DFT results

r²SCAN molecular dynamics run on rearranged form of amorphous InGaZnO4 with OH, recoil ejection of Ga(OH) from the surface, kick along the outward normal to the group Ga(OH) as a whole, which has 3 Ga-O bonds to the surface and whose Ga lies 2.48 Å below the highest atom, 1.16 nm² cell at 0 K, one trajectory after a recoil of 16.61 eV (remark: may be off, as the trajectory didn't conserve energy well; a learned potential made the glass) finished: net restoring force F acting on the recoiling Ga(OH) at 82.23 fs = 2.46 eV/Å, net restoring force F acting on the recoiling Ga(OH) at 100.23 fs = 0.68 eV/Å, net restoring force F acting on the recoiling Ga(OH) at 121.23 fs = 1.95 eV/Å, net restoring force F acting on the recoiling Ga(OH) at 143.43 fs = 0.29 eV/Å, net restoring force F acting on the recoiling Ga(OH) at 172.35 fs = 1.12 eV/Å, net restoring force F acting on the recoiling Ga(OH) at 205.35 fs = 2.35 eV/Å